Simulation summary

When LaY2Sc3O9 (P1) is calculated with HSE06, the theoretical widest gap in the density of states around E_F is 4.907 eV and the theoretical HOMO-LUMO gap is 4.907 eV. When neutral Si on the Sn site (Si_{Sn}) in ordered Si0.5Ge0.375Sn0.125 (Amm2) (32 atoms per supercell) is calculated with PBE0, the theoretical widest gap in the density of states around E_F is 1.209 eV and the theoretical HOMO-LUMO gap is 1.209 eV. When magnesium selenide (R3m) is calculated with r²SCAN, the theoretical widest gap in the density of states around E_F is 3.344 eV and the theoretical HOMO-LUMO gap is 3.344 eV. In experiments on MgSe (zinc blende, F-43m), the band gap is 4.05 eV (300 K). We ran HSE06 on Cs incorporated on the Fr sublattice (Cs_{Fr}) in FrVTe2 (C2/c) (25% Cs doping) (remark: doubtful) and found that its theoretical widest gap in the density of states around E_F is 0.601 eV and its theoretical HOMO-LUMO gap is 0.601 eV. When Ga substituting for Zn (site 2 of 2) in CdHgZnS3 (Pmm2) (1 in 4) is calculated with HSE06, the theoretical widest gap in the density of states around E_F is 1.424 eV and the theoretical HOMO-LUMO gap is 0.000 eV. We ran TASK on InAl2PAs2 (P3m1) and found that its theoretical widest gap in the density of states around E_F is 1.867 eV and its theoretical HOMO-LUMO gap is 1.867 eV. When neutral S on the Te site (S_{Te}) in ZrPtS3Te (P3m1) (24 atoms per supercell) is calculated with GW (G0W0@r²SCAN), the theoretical widest gap in the density of states around E_F is 0.883 eV and the theoretical HOMO-LUMO gap is 0.883 eV. We ran HSE06 on Na2ZrSe3 (C2/m) and found that its theoretical widest gap in the density of states around E_F is 2.218 eV and its theoretical HOMO-LUMO gap is 2.218 eV.